{"compound": "rutile TiO2 with 4 interstitial H and 1 Ti vacancy in 16 formula units", "system": "lowest arrangement found, stress-free, space group P1, the ideal rutile cell's axes a ≤ b, single domain at 0 K and fixed strain", "method": "PBEsol", "remark": "the same calculation in r2SCAN+rVV10 missed its lab check; the rutile cell can't hold a distortion that may lower it; the cell is polar, so this may be a frozen ferroelectric's response; undoped rutile TiO2 comes out much too soft", "dielectric constant along c between fields of ±1 MV/cm": 257, "induced dipole moment per unit volume at 1 MV/cm along +c or −c, whichever is dielectrically stiffer [μC/cm2]": 20.08, "energy-storage density W at E = 1 MV/cm (E ∥ c, stiffer polarity) [J/cm³]": 7.73, "polarization change ΔP from 0 to 1 MV/cm along the softer of the ±c directions [μC/cm2]": 25.33, "volumetric energy density stored on charging to 1 MV/cm along c with the softer bias polarity [J/cm³]": 9.72}
{"compound": "anatase TiO2 with 1 Dy for Ti and 1 Ta for Ti in 16 formula units", "system": "lowest arrangement found, stress-free, space group P1, the ideal anatase cell's axes a ≤ b, single domain at 0 K and fixed strain", "method": "PBEsol", "remark": "the same calculation in r2SCAN+rVV10 missed its lab check; seems to include a switch that may be irreversible; the cell is polar, so this may be a frozen ferroelectric's response", "differential permittivity along b averaged over fields from −1 to +1 MV/cm": 85.3, "induced polarisation along the b axis at 1 MV/cm, in the stiffer sense [μC/cm2]": 5.22, "stored energy density ∫E dP from 0 to 1 MV/cm along b, on the stiffer side of the P–E curve [J/cm³]": 2.57, "field-induced polarization at 1 MV/cm along b in the softer sense [μC/cm2]": 9.71, "ESD at 1 MV/cm along b (softer bias polarity) [J/cm³]": 2.87}
{"compound": "rutile-type TiO2 with 1 In on the Ti sublattice and 1 F on the O sublattice per 16-formula-unit cell", "system": "lowest-energy configuration found, relaxed at zero stress, space group Cm, ideal rutile axes a ≤ b, single domain, clamped, 0 K", "method": "PBEsol", "remark": "the same calculation in r2SCAN+rVV10 missed its lab check; functionals disagree on how polar it is; seems to include a switch that may be irreversible; the cell is polar, so this may be a frozen ferroelectric's response; undoped rutile TiO2 comes out much too soft", "dielectric constant along c between fields of ±1 MV/cm": 368, "induced dipole moment per unit volume at 1 MV/cm along +c or −c, whichever is dielectrically stiffer [μC/cm2]": 26.64, "energy-storage density W at E = 1 MV/cm (E ∥ c, stiffer polarity) [J/cm³]": 8.27, "polarization change ΔP from 0 to 1 MV/cm along the softer of the ±c directions [μC/cm2]": 38.40, "volumetric energy density stored on charging to 1 MV/cm along c with the softer bias polarity [J/cm³]": 9.58}
{"compound": "Ti-site-substituted BaTiO3 in the perovskite structure (1 Ce per 8 f.u.)", "system": "single-domain R3m phase at 0 K, strain fixed at the stress-free geometry, pseudocubic a ≤ b ≤ c", "method": "PBEsol", "remark": "the same calculation in r2SCAN+rVV10 missed its lab check; the cell is polar, so this may be a frozen ferroelectric's response", "dielectric constant along c between fields of ±1 MV/cm": 34.4, "induced dipole moment per unit volume at 1 MV/cm along +c or −c, whichever is dielectrically stiffer [μC/cm2]": 2.77, "energy-storage density W at E = 1 MV/cm (E ∥ c, stiffer polarity) [J/cm³]": 1.37, "polarization change ΔP from 0 to 1 MV/cm along the softer of the ±c directions [μC/cm2]": 3.15, "volumetric energy density stored on charging to 1 MV/cm along c with the softer bias polarity [J/cm³]": 1.62}
{"compound": "perovskite SrHfO3 with 1 Bi for Sr and 1 Na for Sr in 8 formula units", "system": "lowest arrangement found, stress-free, space group P1, pseudocubic axes a ≤ b ≤ c, single domain at 0 K and fixed strain", "method": "r2SCAN+rVV10 with PBEsol's Born charges and ε∞", "remark": "not checked against measurements; functionals give different space groups; the cell is polar, so this may be a frozen ferroelectric's response", "dielectric constant along c between fields of ±1 MV/cm": 42.4, "induced dipole moment per unit volume at 1 MV/cm along +c or −c, whichever is dielectrically stiffer [μC/cm2]": 2.96, "energy-storage density W at E = 1 MV/cm (E ∥ c, stiffer polarity) [J/cm³]": 1.46}
{"compound": "8-formula-unit perovskite SrHfO3 cell containing 2 In in place of Hf and 1 vacant O site", "system": "stress-free Pm cell, most stable ordering found, pseudocubic frame with a ≤ b ≤ c, single-domain state at 0 K, strain held fixed", "method": "r2SCAN+rVV10 with PBEsol's Born charges and ε∞", "remark": "not checked against measurements", "large-signal permittivity along a over ±1 MV/cm": 25.2, "P_ind along a at 1 MV/cm [μC/cm2]": 2.14, "dielectric energy density under a field of 1 MV/cm applied along a [J/cm³]": 1.06}
{"compound": "BaTiO3 (perovskite, 8 f.u. cell, 4 Bi in place of Ba, 4 Sc in place of Ti)", "system": "one SQS realization, stress-free, space group Cc, pseudocubic lattice axes a ≤ b ≤ c, monodomain at 0 K, mechanically clamped", "method": "PBEsol", "remark": "the same calculation in r2SCAN+rVV10 missed its lab check; the cell is polar, so this may be a frozen ferroelectric's response", "differential permittivity along b averaged over fields from −1 to +1 MV/cm": 50.5, "induced polarisation along the b axis at 1 MV/cm, in the stiffer sense [μC/cm2]": 4.14, "stored energy density ∫E dP from 0 to 1 MV/cm along b, on the stiffer side of the P–E curve [J/cm³]": 2.04, "field-induced polarization at 1 MV/cm along b in the softer sense [μC/cm2]": 4.62, "ESD at 1 MV/cm along b (softer bias polarity) [J/cm³]": 2.35}
{"compound": "TiO2/SnO2 superlattice (rutile phase, (101) stacking)", "system": "3 and 1 cation planes in turn, stress-free, space group Pc, the ideal rutile cell's axes, single domain at 0 K and fixed strain", "method": "r2SCAN+rVV10 with PBEsol's Born charges and ε∞", "remark": "this method missed its lab check; the rutile cell can't hold a distortion that may lower it; functionals disagree on whether it's polar; undoped rutile TiO2 comes out much too soft", "out-of-plane dielectric constant between fields of ±1 MV/cm": 43.5, "polarization induced by 1 MV/cm normal to the layers, in the stiffer sense [μC/cm2]": 3.67, "U at 1 MV/cm along the stacking direction, stiffer polarity [J/cm³]": 1.82, "polarization induced by 1 MV/cm normal to the layers, in the softer sense [μC/cm2]": 3.85, "energy density stored at 1 MV/cm normal to the layers, in the softer sense [J/cm³]": 1.83}
{"compound": "Ruddlesden-Popper Sr5Ti4O13 with 1 Ti replaced by Zr per 2 formula units", "system": "stress-free, space group C2, the ideal Ruddlesden-Popper cell's axes a ≤ b, single domain at 0 K and fixed strain", "method": "r2SCAN+rVV10 with PBEsol's Born charges and ε∞", "remark": "this method missed its lab check; functionals disagree on whether it's polar", "large-signal permittivity along a over ±1 MV/cm": 144, "P_ind along a at 1 MV/cm [μC/cm2]": 12.69, "dielectric energy density under a field of 1 MV/cm applied along a [J/cm³]": 4.56}
{"compound": "perovskite SrZrO3 with 1 Sc and 1 Ta both substituting for Zr per 8 formula units", "system": "lowest-energy arrangement found, stress-free, space group P-1, pseudocubic axes with a ≤ b ≤ c, single domain at 0 K, clamped strain", "method": "LDA", "remark": "not checked against measurements", "dielectric constant along c between fields of ±1 MV/cm": 33.1, "polarization change ΔP along c under an applied field of 1 MV/cm [μC/cm2]": 2.84, "energy-storage density W at E = 1 MV/cm (E ∥ c) [J/cm³]": 1.42}
{"compound": "anatase TiO2 with 1 Mg for Ti and 2 Sb for Ti in 16 formula units", "system": "lowest arrangement found, stress-free, space group C2, the ideal anatase cell's axes a ≤ b, single domain at 0 K and fixed strain", "method": "PBEsol", "remark": "the same calculation in r2SCAN+rVV10 missed its lab check", "differential permittivity along b averaged over fields from −1 to +1 MV/cm": 49.3, "induced polarisation along the b axis at 1 MV/cm, in the stiffer sense [μC/cm2]": 4.26, "stored energy density ∫E dP from 0 to 1 MV/cm along b, on the stiffer side of the P–E curve [J/cm³]": 2.10, "field-induced polarization at 1 MV/cm along b in the softer sense [μC/cm2]": 4.29, "ESD at 1 MV/cm along b (softer bias polarity) [J/cm³]": 2.12}
{"compound": "RP Sr4Zr3O10", "system": "monodomain P21/c phase under (001) epitaxial strain of -2%, referred to ideal Ruddlesden-Popper axes a ≤ b, fixed-strain response at 0 K", "method": "LDA", "remark": "not checked against measurements; the Ruddlesden-Popper cell can't hold tilts that may lower it", "out-of-plane differential permittivity averaged over fields from −1 to +1 MV/cm": 23.0, "induced OOP polarization at a bias field of 1 MV/cm [μC/cm2]": 1.95, "ESD (1 MV/cm, field normal to film) [J/cm³]": 0.97}
{"compound": "perovskite-type BaTiO3/CaTiO3 superlattice with (001) interfaces", "system": "1 and 1 cation planes in turn, stress-free, space group Pmm2, pseudocubic axes a ≤ b, single domain at 0 K and fixed strain", "method": "PBEsol", "remark": "the same calculation in r2SCAN+rVV10 missed its lab check; the cell is polar, so this may be a frozen ferroelectric's response; its symmetry isn't settled", "out-of-plane dielectric constant between fields of ±1 MV/cm": 101, "field-induced out-of-plane polarization at 1 MV/cm [μC/cm2]": 8.88, "W_st (1 MV/cm, E ⊥ layers) [J/cm³]": 4.25}
{"compound": "KTaO3 perovskite", "system": "(110) film at 0% biaxial strain, space group Pm-3m, pseudocubic axes a ≤ b, single domain at 0 K and fixed strain", "method": "r2SCAN+rVV10 with PBEsol's Born charges and ε∞", "remark": "this method missed its lab check; the soft mode is very sensitive to the pseudopotentials", "out-of-plane differential permittivity averaged over fields from −1 to +1 MV/cm": 152, "induced OOP polarization at a bias field of 1 MV/cm [μC/cm2]": 13.40, "ESD (1 MV/cm, field normal to film) [J/cm³]": 5.57}
{"compound": "RP Ba4Zr3O10", "system": "(001) film at -2% biaxial strain, space group Cmce, the ideal Ruddlesden-Popper cell's axes a ≤ b, single domain at 0 K and fixed strain", "method": "LDA", "remark": "not checked against measurements; the Ruddlesden-Popper cell can't hold tilts that may lower it", "out-of-plane differential permittivity averaged over fields from −1 to +1 MV/cm": 28.9, "induced OOP polarization at a bias field of 1 MV/cm [μC/cm2]": 2.47, "ESD (1 MV/cm, field normal to film) [J/cm³]": 1.23}
{"compound": "B-doped rock-salt MgO (2 B replacing Mg, 1 Mg vacancy, 16 formula units)", "system": "lowest arrangement found, stress-free, space group Fmm2, pseudocubic axes a ≤ b ≤ c, single domain at 0 K and fixed strain", "method": "LDA", "remark": "not checked against measurements; r2SCAN+rVV10 misses the rise in permittivity seen in real (Be,Mg)O films", "dielectric constant along c between fields of ±1 MV/cm": 11.2, "polarization change ΔP along c under an applied field of 1 MV/cm [μC/cm2]": 0.90, "energy-storage density W at E = 1 MV/cm (E ∥ c) [J/cm³]": 0.45}
{"compound": "perovskite SrZrO3 with 1 Zn for Zr and 1 O vacancy in 8 formula units", "system": "lowest arrangement found, stress-free, space group P1, pseudocubic axes a ≤ b ≤ c, single domain at 0 K and fixed strain", "method": "LDA", "remark": "not checked against measurements", "large-signal permittivity along a over ±1 MV/cm": 31.0, "change in a-axis polarization from 0 to 1 MV/cm for the field polarity with the smaller response [μC/cm2]": 2.63, "energy stored per unit volume at 1 MV/cm along a, in the less easily polarised sense [J/cm³]": 1.31, "field-induced polarization along a at 1 MV/cm (softer sense) [μC/cm2]": 2.67, "energy-storage density W at E = 1 MV/cm (E ∥ a, softer sense) [J/cm³]": 1.34}
{"compound": "anatase TiO2 co-doped with 1 Al and 1 V on Ti sites per 16 formula units", "system": "lowest-energy ordering among those searched, stress-free, space group Pm, ideal anatase axes with a ≤ b, single domain at 0 K, strain fixed", "method": "r2SCAN+rVV10 with PBEsol's Born charges and ε∞", "remark": "this method missed its lab check; the cell is polar, so this may be a frozen ferroelectric's response", "large-signal permittivity along a over ±1 MV/cm": 67.8, "P_ind along a at 1 MV/cm [μC/cm2]": 5.91, "dielectric energy density under a field of 1 MV/cm applied along a [J/cm³]": 2.66}
{"compound": "(La, Sb) co-doped rutile TiO2 with 1 La and 1 Sb on Ti sites in 16 formula units", "system": "lowest-energy arrangement identified, unstressed, P1, a ≤ b in the ideal rutile setting, single-domain constant-strain response at 0 K", "method": "PBEsol", "remark": "the same calculation in r2SCAN+rVV10 missed its lab check; the rutile cell is partly reconstructed; the rutile cell can't hold a distortion that may lower it; seems to include a switch that may be irreversible; the cell is polar, so this may be a frozen ferroelectric's response; undoped rutile TiO2 comes out much too soft", "dielectric constant along c between fields of ±1 MV/cm": 248, "induced dipole moment per unit volume at 1 MV/cm along +c or −c, whichever is dielectrically stiffer [μC/cm2]": 11.20, "energy-storage density W at E = 1 MV/cm (E ∥ c, stiffer polarity) [J/cm³]": 5.44, "polarization change ΔP from 0 to 1 MV/cm along the softer of the ±c directions [μC/cm2]": 32.61, "volumetric energy density stored on charging to 1 MV/cm along c with the softer bias polarity [J/cm³]": 5.76}
{"compound": "perovskite BaZrO3 with 2 substitutional Nd_Ba and 1 V_Ba in 8 formula units", "system": "lowest-energy arrangement found, fully relaxed cell, space group Pmm2, pseudocubic a ≤ b ≤ c, monodomain at 0 K, strain held fixed", "method": "PBEsol", "remark": "not checked against measurements; the cell is polar, so this may be a frozen ferroelectric's response", "dielectric constant along c between fields of ±1 MV/cm": 42.3, "polarization change ΔP along c under an applied field of 1 MV/cm [μC/cm2]": 3.66, "energy-storage density W at E = 1 MV/cm (E ∥ c) [J/cm³]": 1.85}
{"compound": "perovskite SrZrO3 with 1 La for Sr and 1 K for Sr in 8 formula units", "system": "lowest arrangement found, stress-free, space group Pm, pseudocubic axes a ≤ b ≤ c, single domain at 0 K and fixed strain", "method": "PBEsol", "remark": "not checked against measurements; the cell is polar, so this may be a frozen ferroelectric's response", "differential permittivity along b averaged over fields from −1 to +1 MV/cm": 38.2, "induced polarisation along the b axis at 1 MV/cm, in the stiffer sense [μC/cm2]": 3.29, "stored energy density ∫E dP from 0 to 1 MV/cm along b, on the stiffer side of the P–E curve [J/cm³]": 1.64, "field-induced polarization at 1 MV/cm along b in the softer sense [μC/cm2]": 3.30, "ESD at 1 MV/cm along b (softer bias polarity) [J/cm³]": 1.65}
{"compound": "anatase TiO2 co-doped with 2 Zn and 4 Sb on Ti sites per 12 formula units", "system": "lowest arrangement found, stress-free, space group Cc, the ideal anatase cell's axes a ≤ b, single domain at 0 K and fixed strain", "method": "PBEsol", "remark": "the same calculation in r2SCAN+rVV10 missed its lab check", "differential permittivity along b averaged over fields from −1 to +1 MV/cm": 37.0, "induced polarisation along the b axis at 1 MV/cm, in the stiffer sense [μC/cm2]": 3.17, "stored energy density ∫E dP from 0 to 1 MV/cm along b, on the stiffer side of the P–E curve [J/cm³]": 1.56, "field-induced polarization at 1 MV/cm along b in the softer sense [μC/cm2]": 3.20, "ESD at 1 MV/cm along b (softer bias polarity) [J/cm³]": 1.58}
{"compound": "PbSnO3 perovskite", "system": "single-domain R3c phase at 0 K, strain fixed at the stress-free geometry, pseudocubic a ≤ b ≤ c", "method": "PBEsol", "remark": "not checked against measurements; the cell is polar, so this may be a frozen ferroelectric's response", "differential permittivity along b averaged over fields from −1 to +1 MV/cm": 52.3, "induced polarisation along the b axis at 1 MV/cm, in the stiffer sense [μC/cm2]": 4.10, "stored energy density ∫E dP from 0 to 1 MV/cm along b, on the stiffer side of the P–E curve [J/cm³]": 1.99, "field-induced polarization at 1 MV/cm along b in the softer sense [μC/cm2]": 4.98, "ESD at 1 MV/cm along b (softer bias polarity) [J/cm³]": 2.58}